Computed values

When the reaction Mo(CO)6 → Mo(CO)5* + CO on aminated monoclinic HfO2(001), with 3.8 bridging NH2 and 3.8 bridging OH per nm² (1.06 nm² cell) is calculated with rev-vdW-DF2//r2SCAN+rVV10 (remark: r2SCAN+rVV10 missed its lab check on barriers; the slab has a lower form), the reaction barrier from the adsorbed state is 1.35 eV and the energy of the transition state with respect to the separated reactants is 0.92 eV.

We ran r2SCAN+rVV10 on the reaction SiMe2(nOct)(NMe2) → SiMe2(nOct)* + NMe2* (SiMe2(nOct)(NMe2) = (dimethylamino)dimethyl(octyl)silane) on bare TiN(100) (1.78 nm² cell) (remark: this method missed its lab check on barriers; crowded by its periodic images) and found that its reaction barrier from the adsorbed state is 1.54 eV.

We ran transition-state theory on ωB97M-V//r2SCAN+rVV10 on tricarbonyl(trimethylenemethane)ruthenium adsorbed on SiO2(101) (α-cristobalite, 4.9 single SiOH/nm²) (1.63 nm² supercell) (remark: not checked against measurements) and found that its Arrhenius activation energy of molecular desorption at 250 °C is 0.48 eV, its log10 of the rate coefficient for molecular desorption in s⁻¹ at 150 °C is 11.0, its log10 of the rate coefficient for molecular desorption in s⁻¹ at 250 °C is 12.1 and its log10 of the rate coefficient for molecular desorption in s⁻¹ at 350 °C is 12.8.

When the reaction MoCl5 → MoCl4* + Cl* at a full inhibitor layer of benzoic acid (bound by PhCOOH → C7H5O2* + ½ H2; 2.0 per nm²), less one molecule per cell, on bare W(110) surface (1.48 nm² supercell) is calculated with rev-vdW-DF2//r2SCAN+rVV10 (remark: not checked against measurements), the adsorbed-product state energy with respect to the isolated reactants is -6.41 eV.

We ran transition-state theory on optB88-vdW//r2SCAN+rVV10 on the reaction Ru(tmm)(CO)3 → Ru(tmm)(CO)2* + CO* (Ru(tmm)(CO)3 = tricarbonyl(trimethylenemethane)ruthenium) at a full inhibitor layer of butyltrihydroxysilane (bound by Si(nBu)(OH)3 → SiC4H11O3* + ½ H2; 5.1 per nm²), less one molecule per cell, on bare Ru(0001) (1.57 nm² cell, gas at 10 Pa) (remark: not checked against measurements; from a constrained structure, not a true saddle; the reference layer relaxed to a lower form; the top may be a constrained point on the way into the layer; with estimated vibrations) and found that its log10(k/s⁻¹) from the adsorbed state at 250 °C is -1.4.

When the reaction Ru(EtCp)(NC4H4) → C11H12NRu* + H* (by C-H scission; Ru(EtCp)(NC4H4) = (ethylcyclopentadienyl)(pyrrolyl)ruthenium) at a full inhibitor layer of aniline (bound by aniline → C6H6N* + ½ H2; 5.4 per nm²), less one molecule per cell, on bare Cu(111) surface (cell footprint 1.48 nm², gas pressure set to 10 Pa) is calculated with transition-state theory on optB88-vdW//r2SCAN+rVV10 (remark: not checked against measurements; assumes that the H is carried off; the top may be a constrained point on the way into the layer; with estimated vibrations), the common logarithm of the net per-site reaction rate in s⁻¹ at 150 °C, competition from other reactions ignored is -19.3, the common logarithm of the net per-site reaction rate in s⁻¹ at 250 °C, competition from other reactions ignored is -15.7 and the common logarithm of the net per-site reaction rate in s⁻¹ at 350 °C, competition from other reactions ignored is -13.2.